Simulation summary

InOI [Pmmn, #59]
functional: a calculation of effective masses (r2SCAN on HSE06+D3's structure, without spin-orbit coupling)
avg. m_h*: 0.93 m_0
conduction-band density of states effective mass: 0.23 m_0
lightest principal electron mass: 0.21 m_0
heaviest principal electron mass: 0.29 m_0
energy separation to the next conduction band at the CBM: 2.21 eV
density of states effective mass of holes m_dh: 3.38 m_0

Cs2KLaCl6 [Fm-3m, #225]
functional: r2SCAN+rVV10
magnetic moment: 0.0 Bohr magnetons per atom